Computed values

| compound | space group | system | theory | result |
|---|---|---|---|---|
| RbBe4As3 | #123 | neutral Be-on-As antisite (8-fold site), cell size N_atoms = 64 | TASK | theoretical widest gap near the Fermi level 1.155 eV; theoretical gap between filled and empty levels 0.000 eV |
| Sc2BiSbTe6 | #1 | Y dopant on a Sc site (site 2 of 2), 1/6 substitution | SevenNet-0+D3(BJ) (machine-learned potential) | substitution energy -0.34 eV |
| Zr3RuRh2 | #123 | neutral Zr vacancy (next to 8 Rh), cell size N_atoms = 24 | PBEsol+DMFT | largest lasting moment of a d shell in the paramagnet 0.088 μB; largest instantaneous moment of a d shell 1.478 μB |
| BaPdAgSb2 | #67 | Sn dopant on a Sb site (4-fold site), 1/12 substitution | GGA-PBEsol | density of states within about 0.4 eV of the Fermi level 0.364 states/eV per atom |